DFT results

r2SCAN meta-GGA gives InGaZnO4 (R3m) with W on 6.25% of the In sites (7.7×10²⁰ cm⁻³) (crystal with Ga and Zn in separate layers, periodic array of neutral dopants, at the undoped r2SCAN lattice, site symmetry 3m, no spin-orbit coupling) (remark: not checked against measurements; dopant states pin the Fermi level, so the carrier count is an estimate) a mean energy of the lowest majority-spin W d level in the conduction band (above the valence band edge) of 2.12 eV, a bottom of the lowest majority-spin W d level in the conduction band (above the valence band edge) of 2.09 eV, a top of the lowest majority-spin W d level in the conduction band (above the valence band edge) of 2.17 eV, an electron filling of the lowest-lying majority-spin tungsten d level within the conduction band of 100 % and a share on W of the lowest majority-spin W d level in the conduction band of 72 %.
LAK on r2SCAN geometries gives In2O3 in the Ia-3 structure with 3.12% substitution of In by W (9.5×10²⁰ cm⁻³) (ordered neutral dopants, site CN = 6 (O neighbors), undoped-host lattice (r2SCAN), site sym. 2, w/o SOC) (remark: not checked against measurements; another form is close in energy, and other methods may prefer it) a mean energy of the lowest majority-spin W d level in the conduction band (above the valence band edge) of 2.70 eV, a bottom of the lowest majority-spin W d level in the conduction band (above the valence band edge) of 2.65 eV, a top of the lowest majority-spin W d level in the conduction band (above the valence band edge) of 2.78 eV, an electron filling of the lowest-lying majority-spin tungsten d level within the conduction band of 100 % and a share on W of the lowest majority-spin W d level in the conduction band of 70 %.
LAK on r2SCAN geometries predicts that W-doped SnO2 (P42/mnm, 4.17% of Sn sites substituted, 1.1×10²¹ cm⁻³) (periodic dopants in charge state q = 0, undoped lattice parameters from r2SCAN, w/o SOC) (remark: not checked against measurements; dopant states pin the Fermi level, so the carrier count is an estimate) has a mean energy of the lowest majority-spin W d level in the conduction band (above the valence band edge) of 3.19 eV, a bottom of the lowest majority-spin W d level in the conduction band (above the valence band edge) of 3.14 eV, a top of the lowest majority-spin W d level in the conduction band (above the valence band edge) of 3.23 eV, an electron filling of the lowest-lying majority-spin tungsten d level within the conduction band of 29 % and a share on W of the lowest majority-spin W d level in the conduction band of 69 %.
r2SCAN meta-GGA predicts that crystalline InGaZnO4 (R3m) at a substitutional W doping level of 1.4×10²¹/cm³ (Ga-site fraction 11.1%) (host crystal with unmixed Ga and Zn layers at its undoped r2SCAN lattice constants, regularly spaced neutral dopants on sites with mirror symmetry only, without spin-orbit effects) (remark: not checked against measurements; another form is close in energy, and other methods may prefer it) has a mean energy of the lowest majority-spin W d level in the conduction band (above the valence band edge) of 2.47 eV, a bottom of the lowest majority-spin W d level in the conduction band (above the valence band edge) of 2.44 eV, a top of the lowest majority-spin W d level in the conduction band (above the valence band edge) of 2.49 eV, an electron filling of the lowest-lying majority-spin tungsten d level within the conduction band of 100 % and a share on W of the lowest majority-spin W d level in the conduction band of 71 %.
TASK on r2SCAN geometries predicts that In2O3 (Ia-3) doped on In sites at an atomic ratio W/(W + In) = 6.25% (1.9×10²¹ cm⁻³) (ordered neutral dopants, site CN = 6 (O neighbors), undoped-host lattice (r2SCAN), site sym. 2, w/o SOC) (remark: not checked against measurements; another form is close in energy, and other methods may prefer it) has a mean energy of the lowest majority-spin W d level in the conduction band (above the valence band edge) of 3.09 eV, a bottom of the lowest majority-spin W d level in the conduction band (above the valence band edge) of 2.99 eV, a top of the lowest majority-spin W d level in the conduction band (above the valence band edge) of 3.28 eV, an electron filling of the lowest-lying majority-spin tungsten d level within the conduction band of 100 % and a share on W of the lowest majority-spin W d level in the conduction band of 71 %.
r2SCAN meta-GGA gives crystalline InGaZnO4 (R3m) at a substitutional W doping level of 3.1×10²¹/cm³ (Zn-site fraction 25%) (host crystal with unmixed Ga and Zn layers at its undoped r2SCAN lattice constants, regularly spaced neutral dopants on sites with mirror symmetry only, without spin-orbit effects) (remark: not checked against measurements; another form is close in energy, and other methods may prefer it; its carriers are neither clearly free nor bound; the valence band edge is ill-defined) a mean energy of the lowest majority-spin W d level in the conduction band (above the valence band edge) of 2.50 eV, a bottom of the lowest majority-spin W d level in the conduction band (above the valence band edge) of 1.89 eV, a top of the lowest majority-spin W d level in the conduction band (above the valence band edge) of 3.59 eV, an electron filling of the lowest-lying majority-spin tungsten d level within the conduction band of 100 % and a share on W of the lowest majority-spin W d level in the conduction band of 67 %.
LAK on r2SCAN geometries predicts that tungsten-doped SnO2 (P42/mnm) with [W_Sn] = 8.6×10²⁰ cm⁻³ (3.12% of that sublattice) (periodic dopants in charge state q = 0, undoped lattice parameters from r2SCAN, w/o SOC) (remark: not checked against measurements) has a mean energy of the lowest majority-spin W d level in the conduction band (above the valence band edge) of 3.28 eV, a bottom of the lowest majority-spin W d level in the conduction band (above the valence band edge) of 3.27 eV, a top of the lowest majority-spin W d level in the conduction band (above the valence band edge) of 3.29 eV, an electron filling of the lowest-lying majority-spin tungsten d level within the conduction band of 4.0 % and a share on W of the lowest majority-spin W d level in the conduction band of 70 %.